Computed values

Q: What does r²SCAN give for the (010) surface of Cr2B [Fddd] (5.5 Å film)?
A: The surface energy γ is 3.8 J/m².

Q: What does PET-MAD-S 1.6 (machine-learned potential) give for the (11-20) surface of BaTiF6 [R-3m] (14.8 Å film)?
A: The surface energy γ is 0.3 J/m².

Q: What does optPBE-vdW give for the Sn₂Ta (0001) surface [No. 180] (t_film = 4.9 Å) (remark: doubtful: it includes the strain energy of another functional's geometry)?
A: The surface energy γ is 1.1 J/m².

Q: What does WC give for the (101) surface of RuAl2 [I4/mmm] (14.6 Å film) (remark: doubtful: it includes the strain energy of another functional's geometry)?
A: The surface energy γ is 2.4 J/m².

Q: What does r2SCAN+SOC give for the (100) surface of Ir5Pt [Cmmm] (7.7 Å film) (remark: doubtful: it includes the strain energy of another functional's geometry)?
A: The surface energy γ is 2.9 J/m².

Q: What does r2SCAN+D3(BJ)+SOC give for the (110) surface of MgZrPtPd [F-43m] (11.4 Å film) (remark: doubtful: it includes the strain energy of another functional's geometry)?
A: The surface energy γ is 1.8 J/m².

Task: estimate the r2SCAN+SOC result for the SnLaSe (100) surface [No. 129] (t_film = 8.4 Å).
Answer: surface energy γ 0.8 J/m²

Q: What does MACE-MPA-0 (machine-learned potential) give for the In₂CoSc₃ (110) surface [No. 123] (t_film = 9.0 Å)?
A: The surface energy γ is 1.1 J/m².